Ba2ZrRuO6 (Fm-3m), neutral Zr-on-Ba antisite (ZrBa), 30 atoms per supercell by HSE => density of states N(E) averaged over approximately E_F ± 0.4 eV 0.065 states/eV per atom, DOS spin polarization near E_F -86.39 %, total magnetization of the cell 4 Bohr magnetons, highest spin moment of any atom 1.272 Bohr magnetons
Li3AgO4 (Pmmm) by OFR2 => density of states N(E) averaged over approximately E_F ± 0.4 eV 0.205 states/eV per atom
TiCu3O4 (Cm), substitutional Zn impurity at the Cu site (ZnCu) (3-fold site), 1 out of 9 by GGA-PBEsol (remark: doubtful: the average over energy may be far from the value at the Fermi level itself, and can even change the other way) => density of states N(E) averaged over approximately E_F ± 0.4 eV 0.382 states/eV per atom
Ti5Sn3 (P63/mcm), Hf substituting for Ti (15-fold site), 1 in 20 by HSE => density of states N(E) averaged over approximately E_F ± 0.4 eV 0.508 states/eV per atom
Ti8Si2C3N3 (P-3m1), Zr substituting for Ti (next to 6 N), 12.5% Zr by SCAN => density of states N(E) averaged over approximately E_F ± 0.4 eV 0.302 states/eV per atom
SrPdSi2Ge (C2) by GGA-PBEsol => density of states N(E) averaged over approximately E_F ± 0.4 eV 0.323 states/eV per atom, excess enthalpy over a mechanical mixture of I4mm SrPdSi3 and I4mm SrPdGe3 12.02 meV per atom
LaScCo2GeSi (Imm2) by r²SCAN => density of states N(E) averaged over approximately E_F ± 0.4 eV 0.533 states/eV per atom, arithmetic mean of the Voigt and Reuss shear moduli 41.12 GPa, Young's modulus (Voigt–Reuss–Hill average) 102.2 GPa, Poisson's ratio (Hill) 0.242, longitudinal acoustic velocity (polycrystalline average) 4.472 km s⁻¹, transverse elastic wave velocity in the polycrystal 2.608 km s⁻¹
Hf2ZrO (Pnna) by GGA-PBEsol => density of states N(E) averaged over approximately E_F ± 0.4 eV 0.517 states/eV per atom, arithmetic mean of the Voigt and Reuss shear moduli 87.32 GPa, Young's modulus (Voigt–Reuss–Hill average) 220.4 GPa, Poisson's ratio (Hill) 0.262, longitudinal acoustic velocity (polycrystalline average) 4.894 km s⁻¹, transverse elastic wave velocity in the polycrystal 2.780 km s⁻¹
ScVFe4 (F-43m), substitutional Lu impurity at the Sc site (Lu_Sc), 1 out of 4 by mBEEF (remark: doubtful) => density of states N(E) averaged over approximately E_F ± 0.4 eV 0.761 states/eV per atom, DOS spin polarization near E_F -44.45 %, total magnetization of the cell 24.58 Bohr magnetons, highest spin moment of any atom 2.514 Bohr magnetons
Y6RuSb2 (P-62m) by vdW-DF => density of states N(E) averaged over approximately E_F ± 0.4 eV 1.035 states/eV per atom
La2Ru3RhGe4 (P-4m2), neutral La vacancy, 30-atom cell by DFT-LDA => density of states N(E) averaged over approximately E_F ± 0.4 eV 0.507 states/eV per atom
Y4CuIn (P21/m) by rev-vdW-DF2 => density of states N(E) averaged over approximately E_F ± 0.4 eV 1.063 states/eV per atom
V2CrB6 (P6/mmm), substitutional Ta impurity at the vanadium site (Ta_V), 1 out of 12 by r²SCAN => density of states N(E) averaged over approximately E_F ± 0.4 eV 0.373 states/eV per atom, DOS spin polarization near E_F 1.21 %, total magnetization of the cell 9.515 Bohr magnetons, highest spin moment of any atom 1.968 Bohr magnetons
Ti4TaAl5 (P2/m), neutral missing Al atom (VAl) (site 1 of 3), 30 atoms per supercell by r2SCAN+SOC => density of states N(E) averaged over approximately E_F ± 0.4 eV 0.761 states/eV per atom
LaAgSb2 (P4/nmm) by r²SCAN (remark: doubtful) => density of states N(E) averaged over approximately E_F ± 0.4 eV 0.242 states/eV per atom
MnZnFe4O8 (F-43m), substitutional Cd impurity at the Fe site (CdFe), 1 out of 8 by r²SCAN (remark: doubtful: the average over energy may be far from the value at the Fermi level itself, and can even change the other way) => density of states N(E) averaged over approximately E_F ± 0.4 eV 0.213 states/eV per atom, DOS spin polarization near E_F 52.32 %